We ran r2SCAN on rhombohedral Ni4As3Se5 (space group R3) and found that its ρ_calc is 6.97 g cm⁻³, its formation energy ΔEcp relative to the most competing phases is 21 meV/atom, its cohesive energy is 3.62 eV per atom and its total density of states (TDOS) at EF is 0.40 per eV per atom.
We ran r2SCAN on spinel MnCr2S4 (space group Fd-3m) and found that its ρ_calc is 3.70 g cm⁻³, its formation energy ΔEcp relative to the most competing phases is -26 meV/atom and its cohesive energy is 4.25 eV per atom.